At the LDA level, a two-dimensional structure of molybdenum(IV) telluride (MoTe2) (two monolayers stacked with a 180° twist, tellurium over hollow sites) shows a binding energy of the two layers of 0.184 J/m².